PBEsol ΔSCF on r²SCAN+rVV10 geometries gives a surface Ga atom (bonded to 3 O, and to Cl of the adsorbate; 0.1 Å below the adsorbate-free surface's top heavy atom) beside reacted Cl2 (split into Cl (on O) and Cl (on Ga)) on bare β-Ga2O3(010) (coverage 0.73 per nm²) (remark: its lab check passed, but had no case like this; the surface is metastable, as it has a lower form; its calibration, in a metal, may not carry over; other products may be lower) a Ga 2p3/2 binding energy (referenced to the vacuum level of the adsorbate-free surface, calibrated to one measured line) of 1123.12 eV.